First-principles data

Formula & Space group & System & Theory & Remark & Result \\
\hline
GaMgNO & Pca2$_1$ & (100)-oriented surface, 8.4 Å thick & DFT-HSE06 & - & ionization potential 5.69 eV \\
FeLiCl$_4$ & I$\bar{4}$ & (100)-oriented surface, 5.6 Å thick & DFT-r2SCAN & - & ionization potential 8.14 eV \\
Al$_6$BAs$_7$ & R3m & Ga$_\text{B}$ center, 1 out of 4 & PET-OMat-S (machine-learned potential) & - & energy of substitution -2.31 eV \\
CaCu3S3 & R-3 & Sc substituting for Ca, 1 in 8 & DFT-PBEsol & - & energy of substitution -0.44 eV \\
Ni2In2Bi & P3m1 & Si substituting for Bi, 1 in 6 & DFT-r2SCAN & - & mean density of states in a window of roughly ±0.4 eV centred on E$_F$ 0.438 states/eV per atom \\
Rh$_4$TiMg$_3$ & P4/mmm & - & DFT-PBEsol & - & mean density of states in a window of roughly ±0.4 eV centred on E$_F$ 0.417 states/eV per atom \\
Mg$_2$NaKP$_2$ & P4mm & neutral V$_\text{P}$ center (site 2 of 2), 24-atom simulation cell, with respect to the elemental phases & DFT-PBEsol & doubtful & ΔE$_f$ 3.48 eV \\
GaPd$_2$Sc & P6$_3$/mmc & - & DFT-PBEsol & - & softest optical mode frequency at q = 0 (negative if unstable) 65.20 cm-1 \\